Calculated properties

## CsFePdF₆ (P312)
r2SCAN+U results
mean Bader charge on cesium atoms: 0.96 e
mean Bader charge on iron atoms: 2.13 e
mean Bader charge on palladium atoms: 1.32 e
mean Bader charge on fluorine atoms: -0.73 e

## ScRhZn (Cmcm)
r²SCAN results
mean Bader charge on scandium atoms: 1.57 e
mean Bader charge on rhodium atoms: -1.52 e
mean Bader charge on zinc atoms: -0.05 e